conversion of adsorbed CHC and adsorbed oxygen into adsorbed C2 and adsorbed OH on Ir(111); r²SCAN+rVV10//rev-vdW-DF2 (remark: the same calculation in rev-vdW-DF2 missed its lab check); Ea relative to separately adsorbed reactants 1.70 eV
the reaction Ni(tmeda)Cl2* + H* → Ni(tmeda)Cl* + HCl* on Si-terminated NiSi2(111), tmeda: tetramethylethylenediamine; rev-vdW-DF2 (remark: this method missed its lab check; a lower path, on which other bonds change too, may exist; only an estimate, as no saddle converged; further bonds break past the saddle); Ea relative to separately adsorbed reactants 0.71 eV
conversion of adsorbed CH2CC and adsorbed oxygen into adsorbed CHCC and adsorbed OH on Mo(110); RPBE//rev-vdW-DF2; Ea relative to separately adsorbed reactants 1.57 eV
the reaction TiF4* + Si* → TiF3* + SiF* on Si-terminated C54-TiSi2(111); rev-vdW-DF2 (remark: this method missed its lab check; the surface itself rearranges; the saddle is only one stage's, and another may be higher; DFT didn't follow the whole path); Ea relative to separately adsorbed reactants 0.42 eV
reaction Ni(acac)* + O* → Ni(CH3C(O)CHC(CH2)O)* + OH* on Ni(111), acac: acetylacetonate; optB88-vdW//rev-vdW-DF2 (remark: the same calculation in rev-vdW-DF2 missed its lab check; the barrier may be too low, as DFT didn't follow the whole path); Ea relative to separately adsorbed reactants 0.88 eV
reaction Ni(tmeda)Cl* + AlH3Cl* → NiH(tmeda)Cl* + AlH2Cl* on Al/Ni-terminated NiAl(110), tmeda: tetramethylethylenediamine; r²SCAN+rVV10//rev-vdW-DF2 (remark: the same calculation in rev-vdW-DF2 missed its lab check; the path may rise further; only an estimate, as no saddle converged; further bonds break past the saddle); Ea relative to separately adsorbed reactants 2.41 eV
reaction Rh(C2H4)2(acac)* + O* → Rh(CH3C(O)CHC(CH2)O)(C2H4)2* + OH* on Rh(211), acac: acetylacetonate; r²SCAN+rVV10//rev-vdW-DF2 (remark: the same calculation in rev-vdW-DF2 missed its lab check; the slab's lower magnetic state isn't used); Ea relative to separately adsorbed reactants 0.92 eV
the reaction H2* + Cl* → HCl* + H* on Cu(111); optB88-vdW//rev-vdW-DF2 (remark: the same calculation in rev-vdW-DF2 missed its lab check); Ea relative to separately adsorbed reactants 1.11 eV
reaction Mo(Cp)* + H* → Mo* + CpH* on Si-terminated tetragonal MoSi2(112); optB88-vdW//rev-vdW-DF2 (remark: the same calculation in rev-vdW-DF2 missed its lab check; the saddle is only one stage's, and another may be higher; a much lower path may exist; DFT didn't follow the whole path); Ea relative to separately adsorbed reactants 2.92 eV
reaction Co(iPr-amd)2* + H* → Co(iPr-amd)* + HiPr-amd* on Co(0001), HiPr-amd: N,N'-diisopropylacetamidine, iPr-amd: N,N'-diisopropylacetamidinate; optB88-vdW//rev-vdW-DF2 (remark: the same calculation in rev-vdW-DF2 missed its lab check; the saddle is only one stage's, and another may be higher; the barrier may be far too high, as the path may not begin at the reactant's lowest pose; DFT didn't follow the whole path); Ea relative to separately adsorbed reactants 2.37 eV
step in which adsorbed Ti(NH2)I3 and adsorbed H react to give adsorbed Ti(NH2)I2 and adsorbed HI on N/Ti-terminated TiN(100); optB88-vdW//rev-vdW-DF2 (remark: the same calculation in rev-vdW-DF2 missed its lab check; only an estimate, as no saddle converged; the top lies below the separated reactants or products); Ea relative to separately adsorbed reactants 1.94 eV
the reaction Pt(MeCp)* + H* → Pt* + MeCpH* on Si-terminated PtSi(011) (axes b < a < c), MeCpH: 1-methylcyclopentadiene; optB88-vdW//rev-vdW-DF2 (remark: the same calculation in rev-vdW-DF2 missed its lab check; the saddle is only one stage's, and another may be higher; DFT didn't follow the whole path; the saddle is mainly another motion than the bond's breaking); Ea relative to separately adsorbed reactants 1.60 eV
Langmuir–Hinshelwood step NbBr* + H* → Nb* + HBr* on Si-terminated NbSi2(10-12); r²SCAN+rVV10//rev-vdW-DF2 (remark: the same calculation in rev-vdW-DF2 missed its lab check; only an estimate, as no saddle converged); Ea relative to separately adsorbed reactants 2.69 eV
conversion of adsorbed CH3CH and adsorbed oxygen into adsorbed CH2CH and adsorbed OH on Ru(0001); r²SCAN+rVV10//rev-vdW-DF2 (remark: the same calculation in rev-vdW-DF2 missed its lab check); Ea relative to separately adsorbed reactants 1.46 eV
surface step Si2H6* + F* ⟶ SiH3SiH2* + HF* on RuSi(110) with the CsCl structure and mixed Ru/Si termination; rev-vdW-DF2 (remark: this method missed its lab check; an adsorbate has partly split); Ea relative to separately adsorbed reactants 1.36 eV
the reaction HI* + O* → OH* + I* on Ni/Si-terminated NiSi(111); optB88-vdW//rev-vdW-DF2 (remark: the same calculation in rev-vdW-DF2 missed its lab check); Ea relative to separately adsorbed reactants 0.09 eV
the reaction CH3CHO* + O* → CH3CO* + OH* on W(110); rev-vdW-DF2 (remark: this method missed its lab check); Ea relative to separately adsorbed reactants 1.54 eV
the reaction HCl* + O* → OH* + Cl* on Si-terminated IrSi(011) (axes b < a < c); rev-vdW-DF2 (remark: this method missed its lab check); Ea relative to separately adsorbed reactants 0.12 eV
AlH(CH3)2Br* + ScBr2* → Al(CH3)2Br* + ScHBr2* on Al3Sc(111) (Al/Sc termination); rev-vdW-DF2 (remark: this method missed its lab check; the saddle is only one stage's, and another may be higher; the barrier may be too low, as DFT didn't follow the whole path; DFT didn't follow the whole path; the top lies below the separated reactants or products); Ea relative to separately adsorbed reactants -0.04 eV
the reaction Al(CH3CH(CH2)CH3)* + H* → Al* + CH3CH(CH3)CH3* on Al-terminated RuAl(100); rev-vdW-DF2 (remark: this method missed its lab check; a lower minimum lies just before the saddle); Ea relative to separately adsorbed reactants 1.33 eV
the reaction Ta(N(CH3)2)4N* + H* → Ta(N(CH3)2)3N* + HN(CH3)2* on N-terminated ε-TaN(10-11); optB88-vdW//rev-vdW-DF2 (remark: the same calculation in rev-vdW-DF2 missed its lab check); Ea relative to separately adsorbed reactants 2.24 eV
Al(C2H5)3* + IrF6* → Al(C2H5)3F* + IrF5* on IrAl(110) (Al/Ir termination); optB88-vdW//rev-vdW-DF2 (remark: the same calculation in rev-vdW-DF2 missed its lab check; a bond is so stretched that an adsorbate may be little more than its pieces; the surface itself rearranges; the barrier may be far too high, as the path may not begin at the reactant's lowest pose; only an estimate, as no saddle converged); Ea relative to separately adsorbed reactants 0.96 eV
Al(CH3)2Cl2 + TaCl4 → Ta(CH3)Cl4 + Al(CH3)Cl2 reaction with all species adsorbed on Al-terminated Al3Ta(110); RPBE//rev-vdW-DF2 (remark: the program warned about an electronic state; the saddle is only one stage's, and another may be higher; DFT didn't follow the whole path; further bonds break past the saddle); Ea relative to separately adsorbed reactants 2.53 eV
formation of NH2* and OH* from NH3* and O* on the (001) facet of β-Mo2N terminated by both molybdenum and nitrogen; rev-vdW-DF2 (remark: this method missed its lab check; the program warned about an electronic state; a lower minimum lies just before the saddle); Ea relative to separately adsorbed reactants 0.20 eV
surface step Al(CH3)* + H* → Al* + CH4* on a RhAl(110) surface terminated by both Al and Rh; r²SCAN+rVV10//rev-vdW-DF2 (remark: the same calculation in rev-vdW-DF2 missed its lab check); Ea relative to separately adsorbed reactants 1.96 eV
MoCl5* + Si* -> MoCl4* + SiCl* step on the Si-terminated Mo5Si3(110) slab; RPBE//rev-vdW-DF2 (remark: further bonds break past the saddle); Ea relative to separately adsorbed reactants 1.04 eV
surface reaction TiBr4* + AlCl2* → AlBrCl2* + TiBr3* on the Al-terminated γ-TiAl(110) surface; rev-vdW-DF2 (remark: this method missed its lab check); Ea relative to separately adsorbed reactants 0.34 eV